First-principles data

crystal, space group, theory, remark, mixing energy relative to TaC and HfC in the Fm-3m structure [meV/atom]
TaHf2C3, "Immm, no. 71", r2SCAN meta-GGA, doubtful: it includes the strain energy of another functional's geometry, -42.33